Computed values

Sc$_6$Ru$_5$Sn (#71), (001) slab, 20.3 Å thick; hybrid DFT (HSE06) (remark: doubtful: it includes the strain energy of another functional's geometry); surface energy 2.37 J/m²
La$_3$Zn$_2$Sn$_2$ (#71), (100) slab, 8.9 Å thick; DFT (PBEsol); surface energy 1.14 J/m²
Sc$_2$Ni$_2$Si (#71), (100) slab, 3.9 Å thick; PET-OMat-S (machine-learned potential); surface energy 1.71 J/m²
Zn$_2$InSb$_2$ (#164), (11$\bar{2}$0) slab, 8.6 Å thick; HSEsol+SOC (remark: doubtful: it includes the strain energy of another functional's geometry); surface energy 0.50 J/m²
VMo$_3$ (#225), (110) slab, 8.7 Å thick; r²SCAN+SOC; surface energy 3.03 J/m²
Cd$_3$HgSe$_4$ (#26), (010) slab, 14.9 Å thick; DFT (r2SCAN); surface energy 0.25 J/m²
Rb4GaI5 (I4), (100) surface, 5.6 Å film; DFT (PBEsol); surface energy 0.13 J/m²
Ru2PtAl3 (Cmmm), (100) surface, 8.4 Å film; DFT (PBEsol); surface energy 2.48 J/m²
CdZn$_2$S$_3$ (#157), (10$\bar{1}$0) slab, 5.8 Å thick; r²SCAN+D3(BJ)-ATM; surface energy 0.59 J/m²
Au$_5$CuSn$_6$ (#162), (10$\bar{1}$0) slab, 6.4 Å thick; DFT (LDA); surface energy 1.08 J/m²
ZrCoPt$_2$ (#139), (100) slab, 5.8 Å thick; AM05 (remark: doubtful: it includes the strain energy of another functional's geometry); surface energy 2.76 J/m²
Ta$_2$AlO$_6$ (#136), (100) slab, 7.0 Å thick; DFT (LDA) (remark: doubtful: it includes the strain energy of another functional's geometry); surface energy 1.47 J/m²
In$_2$SbTe (#123), (110) slab, 9.1 Å thick; DFT (r2SCAN); surface energy 0.29 J/m²
Y$_2$CoAl (#123), (110) slab, 9.6 Å thick; PET-OMat-S (machine-learned potential); surface energy 1.10 J/m²
BaAuAl$_2$Ge (#107), (100) slab, 11.1 Å thick; PET-MAD-S 1.6 (machine-learned potential); surface energy 0.99 J/m²
BeCdSe2 (Pmc21), (110) surface, 13.5 Å film; PET-OMat-S (machine-learned potential); surface energy 0.23 J/m²
K$_3$VO$_4$ (#121), (100) slab, 5.6 Å thick; PET-OMat-S+D3(BJ) (machine-learned potential); surface energy 0.44 J/m²
NaCdPS$_4$ (#82), (100) slab, 12.8 Å thick; DFT (r2SCAN) (remark: doubtful: it includes the strain energy of another functional's geometry); surface energy 0.22 J/m²
NiFe (#141), (001) slab, 12.4 Å thick; HSE12s (remark: doubtful: it includes the strain energy of another functional's geometry); surface energy 0.94 J/m²
NbPd$_7$ (#139), (100) slab, 7.8 Å thick; PET-MAD-S 1.6 (machine-learned potential); surface energy 1.91 J/m²
Ta$_3$W$_4$Mo$_2$ (#164), (0001) slab, 16.5 Å thick; EAM (force field); surface energy 3.00 J/m²
Y$_3$AlN (#63), (110) slab, 13.6 Å thick; PET-MAD-S 1.6 (machine-learned potential); surface energy 1.15 J/m²
Zr$_2$Si (#189), (10$\bar{1}$0) slab, 19.0 Å thick; PET-OMAD-S (machine-learned potential); surface energy 1.87 J/m²
MnFeAs (#216), (110) slab, 9.6 Å thick; DFT (PBEsol) (remark: doubtful); surface energy 1.89 J/m²